MACE-MPA-0 (machine-learned potential) gives CaMgCuS3 (P-6) (+3% uniaxial strain along [0001]) an average volume per atom of 21 Å³ per atom.
PET-OMat-S (machine-learned potential) predicts that ordered Mg0.25Hg0.75Se0.5Te0.5 (No. 156) has an average volume per atom of 33 Å³ per atom.